Crystal	Case	Theory	Remark	XPS binding-energy shift of Hf 4f from the same atom's defect-free value [eV]
monoclinic HfO2(001) on amorphous SiO2	Hf atom (bonded to 6 O at 2.06 to 2.23 Å; 1.9 Å from the defect's centre; 1.5 Å into the monoclinic HfO2 from the interface) at an O vacancy (charge +1; spin moment 1 μB; 0.7 Å into the monoclinic HfO2 from the interface) in a stack	r²SCAN ΔSCF on HSE06 geometries	atoms' shifts narrowly missed their lab check; one small model of the interface; the mean of any spin-split line; includes a move of the unpaired electrons, which photoemission may not show; the frozen core made Hf's shifts 21% too large in test molecules	0.39